With rev-vdW-DF2, we obtain for BF3 adsorbed on Mo(321) a zero-point energy change on adsorption of -0.03 eV, a net Bader charge on the adsorbate of -0.82 e, a work function change on adsorption (one adsorbate per 1.11 nm²) of 0.31 eV and a highest harmonic wavenumber of the adsorbate of 1040 cm-1.
Calculations on an In atom (bonded to 6 O; 2.49 Å from the defect) at interstitial H (charge -1; as H on metal; nearest metals Ga at 1.6 Å, In at 2.5 Å, In at 2.8 Å, In at 3.1 Å and Ga at 3.2 Å) in amorphous-phase InGaZnO4 with r²SCAN (remark: not checked against measurements; a learned potential made the glass; usually not the lowest form at this charge; without the cell's charged background, about 0.2 eV higher per unit of positive charge; with the core hole its sign may differ) yield an initial-state In 1s binding-energy shift (relative to its element's mean in the defect-free film) of 0.29 eV and an initial-state In 1s binding-energy shift (relative to the same atom without the defect) of -0.11 eV.
With GGA-PBEsol, we obtain for a single Cu adatom on the Al-terminated C2/m CuAl(110) surface (ideally cut from the bulk at the most stable terminating plane, unit-cell β of 125°) (remark: not checked against measurements; its lowest form is Cu on Al's site plus Al adatom; this ideal face wouldn't be stable in equilibrium) an effective formation energy (against the bulk, stoichiometric crystal at 300 °C) of 0.21 eV.
Calculations on C_{Si}-C_{Si} in 4H-SiC (4H polytype, charge +2, C1 symmetry, local vibrational mode: the highest of 4 found about its light atoms, mainly a stretch of C-C) with HSE06 at r2SCAN's lattice (remark: the structure may be metastable in r2SCAN; the structure changed as it relaxed; further local modes may be missing) yield a harmonic wavenumber of 1177 cm-1.
With transition-state theory on rev-vdW-DF2//r2SCAN+rVV10, we obtain for the reaction O-H* + Zr(NMe2)4 → O-Zr(NMe2)3* + HNMe2 (with further changes of bonds; Zr(NMe2)4 = tetrakis(dimethylamido)zirconium) on amorphous SiO2 surface with an OH density of 4.1 nm⁻² (supercell area 1.45 nm², p_gas = 10 Pa) (remark: this method missed its lab check on sticking probabilities; an upper limit; no saddle was found; one patch of a glass that a learned potential made; other bonds change too; the slab has a lower form) a log10 of the net rate per site in s⁻¹, ignoring competing reactions (150 °C) of 4.2, a log10 of the net rate per site in s⁻¹, ignoring competing reactions (250 °C) of 4.1, a log10 of the net rate per site in s⁻¹, ignoring competing reactions (350 °C) of 4.1 and a log10 of the net rate per site in s⁻¹, ignoring competing reactions (450 °C) of 4.1.
Calculations on the reaction cymene* → cyclo[C(CH(CH3)2)CHCHC(CH2)CHCH]* + H* on Ru(0001) (cymene: p-cymene) with optB88-vdW//rev-vdW-DF2 (remark: not checked against measurements) yield a reaction energy (each species adsorbed separately) of -0.52 eV.
Calculations on the reaction Cl* + H* → HCl(g) (recombinative desorption; both atoms leave one Si atom) with both atoms from the first of two neighbouring top atoms that aren't dimerised (SiH-Cl and SiH-H) on otherwise H-covered 2×1 Si(001) under an in-plane strain of −1.5% (periodic surface cell, 2.29 nm²) with transition-state theory on HSE06-D3(BJ)//r2SCAN+rVV10 (remark: r2SCAN+rVV10 missed its lab check on barriers) yield a log10 of the rate constant of crossing the barrier in s⁻¹ (400 °C) of -5.4, a log10 of the rate constant of crossing the barrier in s⁻¹ (600 °C) of -1.0, a log10 of the rate constant of crossing the barrier in s⁻¹ (800 °C) of 1.8 and a log10 of the rate constant of crossing the barrier in s⁻¹ (1000 °C) of 3.8.
Calculations on an isolated Ru⁰–Xe⁰ atom pair (lowest state found, E(AB) − E(A) − E(B)) with scalar-relativistic CCSD(T) (remark: not checked against measurements) yield an interaction energy (2.6 Å apart) of 0.434 eV, an interaction energy (2.8 Å apart) of 0.167 eV, an interaction energy (3 Å apart) of 0.052 eV and an interaction energy (3.25 Å apart) of -0.006 eV.
Calculations on an unsupported (110) film with a thickness of 1.09 nm, made of Ir (Fm-3m, No. 225) (8 layers of atoms, upper face decorated with ordered hydrogen adatoms at an areal density of 9.5 nm⁻²) with PBEsol on rescaled r2SCAN geometries yield a density of states at the Fermi level (per atom of the conductor) of 1.28 states/(eV atom).
Calculations on a Zn atom (bonded to 4 O at 1.90 to 2.07 Å) in amorphous phase of In-Ga-Zn-O with 1:1:4 cation stoichiometry (quenched structure 3, no defects) with HSE06 on r2SCAN geometries (remark: such values missed their lab check; a learned potential made the glass; the sign means little, as η is near 1) yield a quadrupole coupling C_Q of ⁶⁷Zn of -22.7 MHz.
Calculations on perovskite BaTiO3 with 1 Ga for Ti and 1 Nb for Ti in 8 formula units (lowest arrangement found, stress-free, space group Cm, pseudocubic axes a ≤ b ≤ c) with GGA-PBEsol (remark: not checked against measurements; the cell is polar, so this may be a frozen ferroelectric's response; includes local shifts around the defects) yield an ionic polarization from formal charges of 15.6 μC/cm².
With r2SCAN+rVV10, we obtain for the reaction O-H* + Hf(NEtMe)4 → O-Hf(NEtMe)3* + HNEtMe (Hf(NEtMe)4 = tetrakis(ethylmethylamido)hafnium) at a full inhibitor layer of acetylacetone (enol) (bound by Hacac + OH* → C5H7O2* + H2O; 3.3 per nm²) on amorphous HfO2 surface with an OH density of 6.7 nm⁻² (simulation cell cross-section 1.19 nm²) (remark: a surface atom is drawn up, over an unknown barrier; an unconfirmed saddle; one patch of a glass that a learned potential made) a reacting H-N distance at the transition state of 1.37 Å, a reacting Hf-O distance at the transition state of 2.23 Å, a reacting O-H distance at the transition state of 1.16 Å and a reacting Hf-N distance at the transition state of 2.25 Å.
With r2SCAN-D4//ωB97X-D3(BJ), we obtain for the gas-phase dissociative ionization e⁻ + SeH(NHMe) → Se(NHMe)⁺ + H + 2 e⁻ (remark: not checked against measurements) a thermochemical threshold energy at 0 K of 10.79 eV.
Calculations on gaseous IrBr(CO)3⁺ (doublet, cation of: bromotricarbonyliridium) with ωB97X-D3(BJ) yield a Hirshfeld charge on the Ir atom of 0.27 e, a Hirshfeld charge on the Br atom of 0.04 e, a least positive Hirshfeld charge on one carbonyl ligand of 0.21 e, a most positive Hirshfeld charge on one carbonyl ligand of 0.24 e, a Hirshfeld spin population on the Ir atom of 0.69 and a Hirshfeld spin population on the Br atom of 0.27.
With HSE06 + Boltzmann transport with a constant relaxation time, we obtain for Ta (Im-3m) (r2SCAN structure) (remark: the same calculation in r2SCAN missed its lab check on Hall coefficients for a constant mean free path) an ordinary weak-field Hall coefficient at 295 K (negative if electron-like) of 0.778 ×10⁻¹⁰ m³/C.
With B3LYP-D4/C-PCM, we obtain for the 3rd TS of Si-O scission in SiO2 wet etching (etchant H3PO4, water solvent, cluster model Si(OH)3-OSi(OH)3) (3 further explicit waters, etchant at 1 mol/L, associative path; at this point: Si-O breaks) a Si-O distance (bond to the leaving group) of 2.199 Å and a magnitude of the imaginary frequency of 100 cm-1.